Within r2SCAN, CuCo3Pd2Se8 (copper cobalt palladium selenide) [#160] is found to have a plasma frequency of 2.61 eV, a rms Fermi velocity of 3.15 ×10⁵ m/s, a resistivity times mean free path of 24.2 ×10⁻¹⁶ Ω m², a lowest plasma frequency of 2.45 eV, a highest plasma frequency of 2.88 eV and a resistivity times mean free path along best axis of 22.0 ×10⁻¹⁶ Ω m².
YbFe2Si2 [I4/mmm] was studied in r2SCAN, where its plasma frequency equals 3.28 eV, its rms Fermi velocity equals 2.77 ×10⁵ m/s, its resistivity times mean free path equals 13.6 ×10⁻¹⁶ Ω m², its lowest plasma frequency equals 3.01 eV, its highest plasma frequency equals 3.42 eV and its resistivity times mean free path along best axis equals 12.9 ×10⁻¹⁶ Ω m².
Within r2SCAN, ordered LaNi2Sn0.5Ge1.5 [#115] is found to have a plasma frequency of 4.31 eV, a rms Fermi velocity of 4.34 ×10⁵ m/s, a resistivity times mean free path of 12.2 ×10⁻¹⁶ Ω m², a lowest plasma frequency of 3.43 eV, a highest plasma frequency of 4.68 eV and a resistivity times mean free path along best axis of 10.2 ×10⁻¹⁶ Ω m².
Hf2MnGe2 (hafnium manganese germanide) [#12] was studied in r2SCAN, where its plasma frequency equals 1.95 eV, its rms Fermi velocity equals 2.75 ×10⁵ m/s, its resistivity times mean free path equals 37.2 ×10⁻¹⁶ Ω m², its lowest plasma frequency equals 1.70 eV, its highest plasma frequency equals 2.15 eV and its resistivity times mean free path along best axis equals 31.7 ×10⁻¹⁶ Ω m².